DFT results

unsaturated bond on a Si atom bonded to three O atoms, close to the interface of SiO₂ on Si₀.₅Ge₀.₅(001) strained to match Si, 3.6 Å into the amorphous SiO2 from interface 2, total charge 0, reaction: Si-H + H′2 → Si-H′ + HH′
functional: RPBE
remark: one path at one site in one model; an end point may not be fully relaxed; the path dips below its end; the same calculation in HSE06 missed its lab check
E_FS relative to isolated neutral passivated site + H₂(g): 0.30 eV